## Cd₄FeOTe₃Se (P1, No. 1)
DFT-PBEsol results
magnetic moment: 0.4 μB/atom

## VAlO₃ (P2₁/m, No. 11), (100)-oriented surface, 19.6 Å slab
r²SCAN+D3(BJ) results
remark: not the ground state
magnetic moment: 0.4 μB/atom

## Rb2MnI6 (Fm-3m), (111) surface, 19.2 Å film
hybrid DFT (HSE06) results
magnetic moment: 0.3 μB/atom

## Cr₂Pd₆Ni (Fmmm, No. 69), (010)-oriented surface, 11.1 Å slab
DFT (r2SCAN) results
remark: not the ground state
magnetic moment: 0.9 μB/atom